| Crystal | Space group | System | Method | Remark | D(E) averaged from about 0.4 eV below to about 0.4 eV above EF [states/eV per atom] |
|---|---|---|---|---|---|
| BaAu2Sn | R-3m, #166 | - | hybrid DFT (HSE06) | - | 0.344 |
| Sc2RuAgC | P4/mmm, #123 | gold at the ruthenium position, sublattice concentration 1/6 | GAM | - | 0.525 |
| Y4AsP2Se | P2/m | Te substituting for Se, 1 in 4 | DFT (r2SCAN) | - | 0.228 |
| HfZr2Au2NiAl3 | Amm2, #38 | - | MGGAC | - | 0.426 |
| MgPt7Ge2Bi2 | Fmmm | Ga substituting for Ge, 1 in 4 | hybrid DFT (HSE06) | - | 0.417 |
| Sn2SiGe2 | P1 | - | HSEsol | doubtful: the average over energy may be far from the value at the Fermi level itself, and can even change the other way | 0.029 |
| Zr5Fe2Pd | I4/mcm, #140 | molybdenum at the iron position, sublattice concentration 1/8 | HISS | doubtful: the cell isn't fully relaxed | 0.537 |
| SnPd15Te16 | P-3m1, #164 | - | HSEsol | - | 0.439 |
| MnFe4Co | P3m1 | - | MS-PBEl | - | 1.294 |
| HfZrNb2S8 | C2/m, #12 | - | HSE12s | - | 0.299 |
| Mg4Rh5Zn | P4/mmm | neutral Zn vacancy, 40-atom cell | DFT (PBEsol) | - | 0.918 |
| VB3 | C2/m, #12 | neutral vanadium vacancy defect, supercell of 24 atoms | rMS-RPBEl | - | 0.227 |